DFT results

TASK gives substitutional W on an In site near the amorphous Al₂O₃/amorphous In₃GaZn₂O₈ interface (0.3 Å into the amorphous In3GaZn2O8 from interface 1) (remark: one site in one model; shallow levels aren't counted) a stable defect charge at EF − EV = 0, with EV that of a-In₃GaZn₂O₈ of 3 e and a defect charge state with the Fermi level at the conduction band edge of amorphous In₃GaZn₂O₈ of 1 e.
HSE06 hybrid DFT gives near-interface N_O plus H in an a-HfO₂/a-In₃GaZn₂O₈ stack (6.4 Å into the amorphous In3GaZn2O8 from interface 1) (remark: one site in one model; shallow levels aren't counted; the passivant doesn't stay bonded at the defect; includes a wider rearrangement of the stack) a stable defect charge at EF − EV = 0, with EV that of a-In₃GaZn₂O₈ of 4 e and a defect charge state with the Fermi level at the conduction band edge of amorphous In₃GaZn₂O₈ of 0.00 e.